Relaxed structures from a DFT study of interstitial Cu at the Ga core of the 30° Shockley partial in GaSb (F-43m)

They can include metastable forms and reference structures, such as a clean host or a free molecule. Learned potentials proposed many of the starting structures, and made any amorphous part.

The defect in the dipole's cell (CuGa288Sb288, charge -1), relaxed in r2SCAN:
577
Lattice="23.1983 -21.2788 1.0439 21.9976 21.2788 -0.9209 0 0 17.3492" pbc="T T T"
Sb 13.517 10.176 -0.381
Ga 16.045 11.045 -0.25
Ga 31.073 11.063 -0.321
Sb 18.608 6.63 -0.197
Sb 26.129 6.618 -0.172
Ga 21.118 7.506 -0.165
Ga 28.621 7.504 -0.238
Sb 21.088 10.161 -0.177
Sb 28.59 10.156 -0.236
Ga 23.593 11.043 -0.175
Sb 16.074 13.707 -0.22
Ga 26.091 14.587 -0.168
Ga 18.675 3.977 -0.127
Sb 23.593 13.7 -0.135
Ga 18.595 14.59 -0.146
Sb 18.67 17.249 -0.062
Sb 26.12 17.243 -0.087
Ga 23.83 0.424 0.044
Ga 21.187 18.149 -0.034
Sb 14.019 -0.486 0.148
Ga 16.464 0.443 0.057
Ga 14.037 -3.148 0.302
Ga 29.085 -3.107 0.284
Sb 31.694 -7.501 0.444
Ga 11.609 -6.83 0.497
Ga 34.216 -6.568 0.549
Sb 11.627 -4.217 0.506
Sb 34.221 -3.884 0.461
Sb 9.078 -7.584 0.635
Ga 6.608 -3.132 0.77
Ga 36.769 -3.054 0.927
Sb 6.649 -0.454 0.931
Ga 4.212 0.48 1.044
Sb 44.587 -0.461 1.18
Ga 42.106 0.44 1.248
Sb 4.565 3.121 1.302
Sb 36.92 -0.402 1.393
Ga 7.12 3.99 1.372
Sb 7.179 6.651 1.478
Ga 37.314 4.051 1.614
Sb 37.353 6.691 1.652
Ga 9.716 7.505 1.692
Sb 12.361 3.042 1.83
Sb 34.826 3.228 1.807
Ga 32.358 7.564 1.788
Sb 32.34 10.203 1.82
Ga 12.256 11.105 1.757
Ga 14.868 3.971 1.947
Sb 14.813 6.63 1.863
Sb 29.881 6.644 1.921
Sb 17.311 10.171 1.935
Ga 27.34 11.035 1.944
Sb 10.367 -0.676 2.002
Ga 29.938 3.991 1.978
Sb 22.376 6.619 2.012
Ga 17.331 7.513 1.955
Ga 24.877 7.5 1.999
Sb 24.842 10.154 1.989
Ga 19.827 11.049 1.988
Sb 19.84 13.707 2.028
Sb 27.331 13.686 1.98
Ga 22.349 14.593 2.044
Sb 32.522 -0.467 2.085
Sb 19.945 3.085 2.065
Sb 27.461 3.08 2.056
Ga 22.447 3.965 2.074
Sb 22.4 17.25 2.133
Ga 24.905 18.149 2.11
Sb 25.126 -0.462 2.204
Ga 20.101 0.437 2.239
Ga 27.619 0.422 2.162
Ga 22.761 -17.269 2.345
Sb 17.612 -0.455 2.286
Ga 12.736 0.435 2.26
Sb 20.258 -18.172 2.378
Sb 22.831 -14.613 2.426
Ga 25.343 -13.724 2.438
Ga 22.834 -6.644 2.44
Sb 22.779 -3.99 2.37
Ga 17.756 -3.108 2.393
Ga 25.287 -3.115 2.384
Ga 17.846 -13.711 2.49
Sb 17.853 -11.061 2.517
Sb 25.371 -11.066 2.471
Ga 20.352 -10.179 2.47
Ga 27.887 -10.18 2.521
Sb 20.331 -7.526 2.453
Sb 27.887 -7.522 2.499
Ga 15.315 -6.664 2.533
Sb 15.274 -4.01 2.479
Sb 30.371 -3.967 2.505
Ga 30.407 -6.627 2.593
Ga 10.337 -3.265 2.612
Ga 32.909 -3.082 2.605
Ga 34.789 0.713 2.62
Sb 32.941 -11.094 2.691
Ga 12.849 -10.223 2.657
Sb 12.835 -7.581 2.69
Sb 35.471 -7.496 2.761
Ga 7.825 -6.716 2.823
Sb 7.842 -4.073 2.884
Ga 38.009 -6.664 2.977
Ga 8.11 0.452 2.991
Sb 38.087 -4.005 3.051
Ga 40.622 -3.136 3.156
Sb 3.047 -0.461 3.216
Ga 0.573 0.452 3.281
Sb 40.866 -0.478 3.402
Ga 38.391 0.393 3.491
Sb 8.431 3.067 3.526
Sb 38.531 3.083 3.731
Ga 36.111 7.556 3.842
Ga 10.998 3.884 3.921
Sb 10.994 6.574 3.893
Ga 33.627 4.175 3.973
Sb 33.588 6.782 3.97
Ga 13.516 7.498 4.004
Sb 13.516 10.174 3.952
Ga 31.093 11.052 4.016
Sb 31.197 3.122 4.132
Sb 18.6 6.625 4.14
Ga 28.632 7.517 4.102
Sb 28.596 10.168 4.102
Ga 16.037 11.06 4.09
Sb 16.053 13.725 4.126
Ga 31.23 0.454 4.192
Sb 16.153 3.085 4.16
Ga 18.669 3.969 4.213
Ga 26.207 3.965 4.221
Sb 26.14 6.621 4.164
Ga 21.112 7.504 4.173
Sb 21.087 10.161 4.158
Ga 23.594 11.045 4.162
Sb 23.603 13.703 4.199
Ga 18.577 14.592 4.199
Ga 26.106 14.592 4.167
Sb 26.156 17.252 4.245
Sb 23.715 3.08 4.252
Sb 18.632 17.25 4.297
Ga 21.15 18.146 4.316
Sb 21.397 -0.456 4.394
Sb 28.794 -0.484 4.379
Ga 16.295 0.441 4.425
Ga 23.885 0.428 4.37
Sb 23.995 -18.163 4.507
Ga 26.517 -17.261 4.523
Ga 21.514 -3.108 4.527
Sb 13.793 -0.479 4.542
Ga 19.015 -17.277 4.566
Sb 19.08 -14.618 4.64
Sb 26.594 -14.604 4.611
Ga 21.58 -13.727 4.603
Sb 21.6 -11.069 4.636
Ga 24.106 -10.183 4.636
Sb 24.094 -7.528 4.617
Ga 19.078 -6.648 4.624
Sb 19.021 -3.996 4.559
Sb 26.57 -3.991 4.573
Ga 14.011 -3.128 4.643
Ga 29.118 -13.719 4.679
Sb 29.16 -11.055 4.704
Ga 16.605 -10.184 4.697
Sb 16.584 -7.535 4.687
Ga 26.605 -6.645 4.653
Ga 29.102 -3.134 4.688
Sb 14.12 -11.089 4.791
Ga 31.684 -10.157 4.829
Sb 31.706 -7.483 4.791
Ga 11.547 -6.654 4.845
Ga 34.221 -6.501 4.88
Sb 11.523 -3.983 4.859
Sb 34.19 -3.826 4.909
Sb 9.072 -7.578 4.974
Ga 6.667 -3.145 5.1
Ga 34.794 0.717 5.134
Ga 36.78 -3.139 5.198
Sb 6.913 -0.479 5.207
Ga 4.412 0.452 5.333
Sb 44.504 -0.463 5.547
Ga 42.025 0.442 5.628
Sb 4.592 3.109 5.628
Sb 37.106 -0.483 5.682
Ga 7.135 3.982 5.69
Sb 7.19 6.645 5.801
Ga 37.339 4.055 5.919
Sb 37.362 6.693 5.988
Ga 9.722 7.504 6.021
Sb 34.868 3.2 6.066
Ga 12.256 11.101 6.09
Sb 12.321 3.023 6.186
Sb 14.799 6.614 6.205
Ga 32.352 7.572 6.177
Sb 32.339 10.208 6.181
Sb 32.606 -0.445 6.318
Ga 14.848 3.949 6.292
Ga 29.933 3.986 6.297
Sb 22.378 6.62 6.346
Sb 29.877 6.641 6.266
Ga 17.321 7.503 6.292
Ga 24.879 7.498 6.333
Sb 17.307 10.164 6.267
Sb 24.841 10.152 6.326
Ga 19.824 11.043 6.323
Ga 27.338 11.031 6.285
Sb 27.325 13.681 6.324
Sb 19.95 3.086 6.399
Sb 27.454 3.082 6.397
Ga 22.452 3.966 6.41
Sb 19.842 13.701 6.359
Ga 22.352 14.591 6.375
Ga 24.915 18.154 6.432
Ga 20.126 0.437 6.535
Ga 27.587 0.427 6.545
Sb 22.409 17.249 6.457
Sb 17.645 -0.459 6.556
Sb 25.104 -0.465 6.572
Sb 20.241 -18.17 6.721
Ga 22.749 -17.267 6.687
Sb 22.77 -3.992 6.711
Ga 17.759 -3.112 6.717
Ga 25.276 -3.119 6.714
Sb 22.825 -14.611 6.766
Ga 17.852 -13.708 6.823
Ga 25.335 -13.715 6.777
Sb 25.372 -11.058 6.808
Ga 20.352 -10.178 6.81
Sb 20.328 -7.526 6.797
Sb 27.904 -7.506 6.83
Ga 22.831 -6.646 6.78
Sb 15.278 -4.015 6.799
Sb 30.557 -3.883 6.825
Ga 12.568 0.419 6.761
Sb 17.855 -11.059 6.857
Ga 27.889 -10.165 6.858
Ga 15.321 -6.668 6.858
Ga 30.406 -6.535 6.909
Sb 32.942 -11.098 7.021
Ga 12.849 -10.227 6.958
Sb 12.839 -7.586 6.955
Cu 32.985 -2.967 6.972
Sb 35.464 -7.505 7.083
Ga 10.306 -3.261 7.137
Ga 7.818 -6.727 7.167
Ga 37.989 -6.646 7.335
Sb 7.817 -4.088 7.257
Sb 38.018 -3.982 7.431
Ga 40.565 -3.126 7.517
Sb 3.1 -0.454 7.476
Ga 7.936 0.478 7.496
Ga 34.937 -1.376 7.646
Ga 0.622 0.452 7.558
Sb 10.289 -0.669 7.749
Sb 40.756 -0.46 7.785
Ga 38.261 0.458 7.929
Sb 8.392 3.09 7.883
Sb 38.502 3.124 8.083
Sb 10.983 6.58 8.234
Ga 36.107 7.561 8.177
Ga 10.976 3.896 8.27
Ga 33.633 4.003 8.289
Sb 33.624 6.662 8.299
Ga 13.51 7.499 8.343
Sb 13.516 10.174 8.288
Ga 28.623 7.502 8.445
Sb 28.591 10.154 8.442
Ga 16.04 11.051 8.425
Ga 31.074 11.063 8.357
Ga 31.395 0.48 8.503
Sb 16.172 3.082 8.495
Sb 31.165 3.126 8.476
Ga 18.675 3.979 8.546
Sb 18.606 6.632 8.475
Sb 26.129 6.618 8.505
Ga 21.117 7.507 8.509
Sb 21.086 10.162 8.496
Ga 23.592 11.043 8.499
Sb 16.067 13.714 8.453
Sb 23.591 13.7 8.538
Ga 18.588 14.591 8.53
Ga 26.091 14.586 8.506
Sb 23.711 3.077 8.592
Ga 26.204 3.964 8.562
Sb 18.652 17.25 8.614
Sb 26.118 17.242 8.586
Ga 21.173 18.149 8.642
Sb 21.343 -0.456 8.743
Sb 28.911 -0.466 8.683
Ga 16.463 0.445 8.73
Ga 23.834 0.423 8.719
Sb 24.005 -18.165 8.834
Ga 26.525 -17.266 8.847
Sb 14.019 -0.485 8.822
Ga 19.007 -17.276 8.912
Sb 26.597 -14.61 8.937
Ga 21.576 -13.728 8.944
Sb 19.005 -3.992 8.899
Sb 26.563 -3.988 8.9
Ga 21.501 -3.109 8.865
Ga 29.091 -3.134 8.875
Sb 19.074 -14.617 8.98
Ga 29.122 -13.736 9.007
Sb 21.602 -11.071 8.974
Sb 29.155 -11.073 9.035
Ga 16.593 -10.188 9.035
Ga 24.108 -10.183 8.973
Sb 16.567 -7.536 9.028
Sb 24.098 -7.528 8.954
Ga 19.063 -6.647 8.963
Ga 26.609 -6.643 8.975
Ga 14.038 -3.148 8.976
Sb 14.095 -11.068 9.129
Sb 31.682 -7.51 9.097
Sb 34.178 -3.961 9.103
Ga 31.675 -10.179 9.161
Ga 11.61 -6.83 9.172
Ga 34.215 -6.623 9.243
Sb 11.628 -4.216 9.18
Sb 9.078 -7.584 9.311
Ga 6.606 -3.132 9.444
Ga 36.714 -3.119 9.636
Sb 6.647 -0.454 9.605
Ga 4.209 0.479 9.717
Sb 44.586 -0.462 9.85
Ga 42.107 0.439 9.915
Sb 4.563 3.119 9.976
Ga 7.119 3.988 10.046
Sb 36.925 -0.439 10.08
Sb 7.178 6.648 10.15
Ga 37.311 4.045 10.293
Sb 37.351 6.686 10.327
Ga 9.715 7.5 10.366
Ga 12.263 11.074 10.442
Sb 12.36 3.042 10.504
Sb 34.83 3.198 10.485
Sb 14.812 6.629 10.537
Ga 32.359 7.561 10.466
Sb 32.34 10.2 10.496
Ga 14.868 3.971 10.622
Sb 29.883 6.637 10.606
Ga 17.33 7.512 10.629
Sb 17.311 10.171 10.607
Ga 27.34 11.035 10.619
Sb 10.366 -0.676 10.676
Sb 19.944 3.085 10.738
Sb 27.463 3.08 10.733
Ga 22.447 3.965 10.747
Ga 29.944 3.982 10.67
Sb 22.375 6.619 10.686
Ga 24.876 7.5 10.675
Sb 24.842 10.154 10.664
Ga 19.827 11.049 10.662
Sb 19.84 13.707 10.7
Sb 27.331 13.686 10.654
Ga 22.349 14.593 10.718
Sb 32.525 -0.47 10.752
Ga 27.625 0.422 10.827
Sb 22.399 17.25 10.804
Ga 24.905 18.15 10.782
Sb 25.131 -0.461 10.881
Ga 12.735 0.435 10.934
Ga 20.1 0.436 10.912
Ga 22.759 -17.27 11.019
Sb 22.773 -3.991 11.044
Ga 25.279 -3.115 11.043
Sb 17.612 -0.455 10.96
Sb 20.256 -18.173 11.051
Sb 22.83 -14.614 11.1
Ga 25.341 -13.726 11.112
Sb 25.369 -11.069 11.144
Ga 20.35 -10.18 11.144
Sb 20.33 -7.527 11.128
Ga 22.832 -6.645 11.112
Sb 30.35 -3.98 11.139
Ga 17.756 -3.108 11.068
Ga 17.844 -13.714 11.164
Sb 17.852 -11.063 11.192
Ga 27.885 -10.185 11.191
Sb 27.882 -7.527 11.164
Ga 15.315 -6.665 11.208
Ga 30.402 -6.637 11.245
Sb 15.274 -4.011 11.154
Ga 32.878 -3.094 11.207
Ga 12.848 -10.224 11.332
Ga 10.337 -3.265 11.286
Ga 34.803 0.68 11.329
Sb 32.941 -11.102 11.359
Sb 12.835 -7.581 11.365
Sb 35.488 -7.535 11.439
Ga 7.824 -6.715 11.497
Sb 7.842 -4.073 11.557
Ga 38.016 -6.671 11.666
Ga 8.108 0.451 11.665
Sb 38.079 -4.011 11.758
Ga 40.618 -3.135 11.844
Sb 3.044 -0.461 11.889
Ga 0.569 0.452 11.955
Sb 40.882 -0.477 12.073
Ga 38.415 0.399 12.17
Sb 8.431 3.066 12.201
Sb 38.538 3.087 12.408
Ga 36.108 7.553 12.515
Ga 10.998 3.882 12.596
Ga 33.624 4.156 12.642
Sb 10.995 6.57 12.569
Sb 33.588 6.767 12.644
Sb 13.523 10.162 12.637
Ga 13.519 7.488 12.685
Ga 31.091 11.053 12.689
Sb 16.152 3.084 12.834
Sb 31.208 3.075 12.813
Sb 18.6 6.623 12.814
Sb 26.14 6.62 12.84
Ga 21.111 7.503 12.847
Ga 28.632 7.518 12.779
Sb 21.088 10.16 12.831
Sb 28.596 10.168 12.779
Ga 16.043 11.049 12.769
Ga 23.594 11.045 12.836
Sb 16.065 13.714 12.805
Ga 26.106 14.593 12.841
Ga 31.286 0.384 12.937
Sb 23.714 3.081 12.927
Ga 18.668 3.968 12.887
Ga 26.206 3.963 12.895
Sb 23.604 13.704 12.872
Ga 18.586 14.59 12.876
Sb 26.157 17.253 12.917
Ga 23.882 0.428 13.042
Sb 18.645 17.249 12.971
Ga 21.161 18.147 12.991
Sb 21.395 -0.456 13.068
Sb 28.809 -0.468 13.051
Ga 16.294 0.44 13.099
Sb 23.994 -18.164 13.181
Ga 19.019 -17.273 13.24
Ga 26.516 -17.262 13.197
Sb 19.02 -3.997 13.235
Sb 26.546 -3.999 13.241
Ga 21.513 -3.109 13.202
Sb 13.792 -0.48 13.216
Sb 19.083 -14.615 13.314
Sb 26.593 -14.606 13.285
Ga 21.582 -13.725 13.278
Sb 21.599 -11.069 13.311
Ga 24.106 -10.185 13.309
Sb 24.091 -7.53 13.291
Ga 26.604 -6.654 13.318
Ga 19.077 -6.649 13.299
Ga 14.01 -3.129 13.318
Ga 29.059 -3.115 13.276
Ga 29.118 -13.724 13.352
Sb 29.157 -11.061 13.375
Ga 16.604 -10.186 13.372
Sb 16.583 -7.537 13.362
Sb 31.7 -7.504 13.445
Sb 14.118 -11.092 13.465
Ga 31.685 -10.179 13.501
Ga 11.546 -6.654 13.519
Sb 11.523 -3.984 13.533
Sb 34.25 -3.892 13.461
Sb 9.071 -7.577 13.648
Ga 34.224 -6.576 13.555
Ga 6.668 -3.145 13.773
Ga 34.891 0.687 13.841
Ga 36.817 -3.095 13.921
Sb 6.912 -0.478 13.882
Ga 4.41 0.452 14.008
Sb 44.509 -0.463 14.226
Ga 42.029 0.442 14.304
Sb 4.592 3.109 14.303
Sb 37.178 -0.471 14.354
Ga 7.135 3.981 14.365
Sb 7.19 6.645 14.476
Ga 37.339 4.057 14.589
Sb 34.87 3.19 14.736
Sb 37.361 6.695 14.663
Ga 9.724 7.5 14.697
Ga 32.35 7.571 14.844
Ga 12.259 11.093 14.771
Sb 12.321 3.022 14.862
Sb 14.802 6.608 14.884
Sb 29.879 6.631 14.938
Sb 17.313 10.157 14.944
Sb 32.337 10.207 14.852
Ga 14.849 3.944 14.969
Ga 29.94 3.972 14.961
Sb 22.377 6.62 15.021
Ga 17.324 7.497 14.968
Ga 24.878 7.498 15.006
Sb 24.84 10.152 15
Ga 19.828 11.04 14.999
Ga 27.337 11.035 14.958
Sb 19.848 13.698 15.034
Sb 27.324 13.684 14.999
Sb 32.738 -0.397 15.058
Sb 19.949 3.086 15.074
Sb 27.457 3.079 15.071
Ga 22.45 3.966 15.084
Ga 22.357 14.59 15.05
Sb 22.419 17.248 15.131
Ga 24.922 18.155 15.106
Sb 17.644 -0.46 15.231
Sb 25.1 -0.464 15.245
Ga 20.124 0.436 15.209
Ga 27.582 0.423 15.213
Sb 20.244 -18.17 15.395
Ga 22.751 -17.268 15.362
Sb 22.826 -14.611 15.44
Sb 22.771 -3.993 15.388
Ga 17.758 -3.113 15.392
Ga 25.276 -3.116 15.392
Ga 12.568 0.418 15.436
Ga 17.853 -13.709 15.497
Ga 25.336 -13.717 15.453
Sb 17.854 -11.059 15.532
Sb 25.371 -11.06 15.482
Ga 20.352 -10.178 15.485
Ga 27.89 -10.177 15.533
Sb 20.329 -7.526 15.472
Sb 27.891 -7.517 15.505
Ga 15.32 -6.669 15.532
Ga 22.831 -6.646 15.455
Sb 15.277 -4.015 15.474
Sb 30.381 -3.96 15.488
Ga 32.902 -3.031 15.545
Ga 12.848 -10.228 15.632
Sb 12.838 -7.587 15.629
Ga 30.414 -6.625 15.588
Sb 32.944 -11.1 15.699
Sb 35.474 -7.508 15.768
Ga 7.818 -6.726 15.841
Ga 10.306 -3.261 15.812
Sb 7.816 -4.087 15.931
Ga 38.004 -6.656 16.011
Sb 38.049 -3.992 16.113
Ga 40.59 -3.122 16.191
Sb 3.103 -0.453 16.153
Ga 0.625 0.454 16.237
Ga 7.936 0.478 16.171
Sb 10.289 -0.669 16.424
Sb 40.761 -0.457 16.466
Ga 38.27 0.472 16.608
Sb 8.392 3.09 16.558
Sb 38.506 3.133 16.754
Ga 10.976 3.895 16.946
Sb 10.984 6.58 16.911
Ga 36.106 7.563 16.85
Ga 33.635 4.009 16.953
Sb 33.621 6.666 16.968
Ga 13.51 7.5 17.019
Sb 31.173 3.113 17.142
Ga 31.402 0.465 17.199
Sb 16.172 3.08 17.171
Ga 26.203 3.963 17.235
Sb 23.709 3.078 17.265
Sb 21.34 -0.457 17.417
Sb 28.909 -0.456 17.357
Sb 24.008 -18.163 17.51
Ga 26.528 -17.264 17.523
Ga 21.502 -3.109 17.543
Ga 19.013 -17.274 17.586
Sb 26.6 -14.607 17.614
Ga 21.578 -13.726 17.619
Sb 21.604 -11.068 17.649
Ga 24.11 -10.181 17.65
Sb 24.101 -7.525 17.629
Ga 19.063 -6.646 17.638
Sb 19.006 -3.992 17.574
Sb 26.565 -3.987 17.581
Sb 19.077 -14.615 17.655
Ga 29.126 -13.733 17.684
Sb 29.159 -11.067 17.713
Ga 16.592 -10.188 17.71
Sb 16.567 -7.536 17.702
Ga 26.615 -6.644 17.661
Sb 14.094 -11.066 17.803
Ga 31.684 -10.177 17.84
